Calculated properties

formula & symmetry & functional & lowest zone-center optical phonon frequency (negative if imaginary) [1/cm] \\
\hline
monoclinic ordered Hf$_{0.5}$Zr$_{0.5}$O$_{2}$ & C2/m & GGA-PBEsol & 69.65 \\